Computed values

Compound  Space group  System  Theory  Remark  Isotropic ¹⁷O hyperfine coupling a [MHz]  Axial ¹⁷O hyperfine coupling b (A∥ = a + 2b) [MHz]
monoclinic HfO$_{2}$  P2$_{1}$/c  Ca–Zr defect pair (Ca$_\text{Hf}$–Zr$_\text{Hf}$), charge -1, spin 1/2, about C1 symmetry, nucleus: O with 2 Hf at 2.04 to 2.12 Å, 1 O at 2.13 Å and 1 Ca at 2.36 Å, with the most spin  r2SCAN on HSE06 geometries  this charge is never the stable one; in a test radical the isotropic part was over 25% off the all-electron value  -78.1  -92.2